First-principles data

With r2SCAN, we obtain for neutral antisite nickel on the cobalt sublattice (next to 4 Co, 4 Mn and 4 Ni) in Mn2Co3Ni3 (space group P4mm, no. 99) (32-atom simulation cell) a density of states within about 0.4 eV of the Fermi level of 0.708 states/eV per atom, a spin polarisation near the Fermi level of -47.35 %, a net spin moment of the cell of 57.4 μB and a largest spin moment on one atom of 3.614 μB.
With r²SCAN+D3(BJ), we obtain for TaPtSe3Te (space group Cm, no. 8) a density of states within about 0.4 eV of the Fermi level of 0.462 states/eV per atom.
With PBEsol, we obtain for Ag substituting for Ir in fcc Ir (space group Fm-3m) (1 in 27) a lattice constant a of 3.840 Å, a mean distance from the doped site to its 12 nearest neighbours of 2.747 Å and a change in volume per atom of 0.543 %.
With r2SCAN, we obtain for a chlorine substitutional on sulfur (site 1 of 3) in La3CrAlS7 (space group P6_3, no. 173) (site fraction 1/14) a net spin moment of the cell of 9 μB and a largest spin moment on one atom of 3.820 μB.
Calculations on PdCu4Zn5 (space group P4/mmm) with r2SCAN yield a formation energy of -0.20 eV/atom.
With HSE06, we obtain for a neutral gallium-site vacancy in ScHfPd4Ga2 (space group P-6m2, no. 187) (32-atom simulation cell) a density of states within about 0.4 eV of the Fermi level of 0.436 states/eV per atom.
Calculations on Ta3Fe7CoSn (space group R3m) with PBEsol yield a density of 12.07 g/cm³, a mean distance to the nearest neighbour of 2.502 Å, a lattice constant a of 4.752 Å, a lattice constant c of 23.45 Å, a mean distance from Fe to its 6 nearest neighbours of 2.377 Å and a mean distance from Co to its 6 nearest neighbours of 2.418 Å.
Calculations on a neutral hydrogen interstitial in Hf2AlN MAX phase (space group P6_3/mmc, no. 194) (32-atom cell, chemical potentials of the pure elements) with rev-vdW-DF2 (remark: doubtful: it includes the strain energy of another functional's geometry) yield a formation energy of -0.01 eV.
Calculations on AuCuIn2Te4 (space group I-4) with r²SCAN+D4+SOC yield a calculated gap between filled and empty levels of 0.017 eV.
With LDA, we obtain for a (101) film of Zr2Ge (about 10 Å thick) a work function of 3.69 eV.
Calculations on Sb substituting for Mo in CsMo3S3 (space group P63/m) (1 in 12) with SOGGA yield a net spin moment of the cell of 0.999 μB and a largest spin moment on one atom of 0.190 μB.
Calculations on a zinc substitutional on gallium in a sheet of GaBNP (site fraction 1/8) with PBEsol yield a substitution energy of 1.31 eV.